When a neutral Au-on-La antisite (Au_La) in tetragonal La2Pd3AuGa4 (P-4m2, tetragonal) (30-atom cell, chemical potentials of the pure elements) is calculated with PET-OMat-S (machine-learned potential), the defect formation energy is 2.82 eV.